Simulation summary

Task: estimate the DFT (PBEsol) result for trigonal Cd4Mg2Se3Te3 [P3m1, no. 156] (under uniaxial strain of -2.4% in the [11-20] direction, other dimensions fixed).
Answer: hole mass (harmonic mean over directions) 0.228 m_e, energy relative to the unstrained cell 3.932 meV/atom and uniaxial stress, positive in tension -1.601 GPa

Task: estimate the DFT (PBEsol) result for tetragonal BaSrTi2O6 (BST50) [P4/mmm, no. 123] (same cell size and shape as BaSrZr2O6) (remark: doubtful).
Answer: hole mass (harmonic mean over directions) 1.259 m_e

Task: estimate the RPBE result for monoclinic Pb2Se2VO8Cl [P21, no. 4] (+2.25% [010]/[100] shear strain).
Answer: hole mass (harmonic mean over directions) 3.863 m_e

Q: What does DFT (PBE) give for cubic ordered CdTe0.25S0.75 [P-43m, no. 215] (+2.4% strain applied along the [111] axis)?
A: The hole mass (harmonic mean over directions) is 0.234 m_e.

Task: estimate the AM05 result for ZrSi5N8 [Pm] (on the lattice of GeSi5N8).
Answer: hole mass (harmonic mean over directions) 1.165 m_e

Task: estimate the r2SCAN meta-GGA result for monoclinic Zn2As2O7 (zinc pyroarsenate) [C2/m, no. 12].
Answer: hole mass (harmonic mean over directions) 1.811 m_e

Q: What does PBEsol+D3(BJ) give for CdHgZn2S4 [P3m1]?
A: The hole mass (harmonic mean over directions) is 0.453 m_e.

Task: estimate the DFT (PBE) result for tetragonal InTlClBr [P4mm, no. 99] (remark: doubtful).
Answer: hole mass (harmonic mean over directions) 0.274 m_e

Task: estimate the DFT (PBEsol) result for HT-clinoenstatite magnesium metasilicate (+2% strain applied along the [010] axis).
Answer: hole mass (harmonic mean over directions) 3.528 m_e, energy relative to the unstrained cell 1.424 meV/atom and uniaxial stress, positive in tension 2.320 GPa

Q: What does BLYP give for orthorhombic AlScYN3 [Imm2, no. 44]?
A: The hole mass (harmonic mean over directions) is 0.397 m_e.

Q: What does DFT (PBE) give for rhombohedral BiNa2SbO6 [R3, no. 146] (biaxial ε∥ = +1%, (0001) plane) (remark: doubtful)?
A: The hole mass (harmonic mean over directions) is 5.774 m_e.

Task: estimate the GFN1-xTB (tight binding) result for trigonal GeSi5 [P3m1, no. 156].
Answer: hole mass (harmonic mean over directions) 0.356 m_e

Task: estimate the DFT (PBEsol) result for monoclinic AlGa2ScIn2N6 [Cm, no. 8] (under uniaxial strain of +1% in the [001] direction, other dimensions fixed).
Answer: hole mass (harmonic mean over directions) 1.152 m_e, energy relative to the unstrained cell 0.969 meV/atom and uniaxial stress, positive in tension 2.508 GPa

Q: What does DFT (PBE) give for hexagonal AlGaIn2O6 [P-6m2, no. 187] (remark: doubtful)?
A: The hole mass (harmonic mean over directions) is 1.944 m_e.

Task: estimate the DFT (PBE) result for tetragonal Ti3SrBa2O9 [P4/mmm, no. 123] (remark: doubtful).
Answer: hole mass (harmonic mean over directions) 1.171 m_e

Task: estimate the DFT (PBEsol) result for monoclinic TiSiO4 (titanium orthosilicate) [C2/m, no. 12].
Answer: hole mass (harmonic mean over directions) 1.972 m_e

Q: What does DFT (PBEsol) give for rhombohedral ordered Ge1.5Sn1.5N4 [R-3m, no. 166]?
A: The hole mass (harmonic mean over directions) is 0.685 m_e, the shear modulus (Hill average) is 129.9 GPa, the Young's modulus (Hill average) is 319.8 GPa, the elastic constant C11 is 385.3 GPa and the elastic constant C12 is 108.1 GPa.

Q: What does GLLB-SC give for rocksalt lithium iodide?
A: The hole mass (harmonic mean over directions) is 0.725 m_e.

Task: estimate the PBE+D3(BJ) result for Re3S4Cl [P-1] (+1.5% biaxial strain in the (001) plane).
Answer: hole mass (harmonic mean over directions) 0.808 m_e, energy relative to the unstrained cell 3.659 meV/atom and mean in-plane stress, positive in tension 1.923 GPa

Q: What does DFT (PBE) give for chalcopyrite copper aluminum disulfide?
A: The hole mass (harmonic mean over directions) is 0.663 m_e.
Measurements on it find a hole mass of 1.1 m_e (single crystal, heavy holes, topmost valence band V1, from exciton translation mass 1.0-1.3, exciton reflectivity analysis).

Q: What does DFT (PBE) give for cubic SnHfPb2O6 [Fm-3m, no. 225]?
A: The hole mass (harmonic mean over directions) is 0.506 m_e.

Q: What does DFT (PBEsol) give for cubic barium titanate (+0.5% strain applied along the [110] axis) (remark: doubtful)?
A: The hole mass (harmonic mean over directions) is 1.100 m_e.

Task: estimate the DFT (PBEsol) result for rhombohedral AlInO3 [R3c, no. 161] (-0.75% strain applied along the [1-100] axis).
Answer: hole mass (harmonic mean over directions) 2.564 m_e, energy relative to the unstrained cell 0.586 meV/atom and uniaxial stress, positive in tension -2.246 GPa

Q: What does r2SCAN+rVV10 give for OsO4 [C2/c] (remark: doubtful)?
A: The hole mass (harmonic mean over directions) is 4.294 m_e.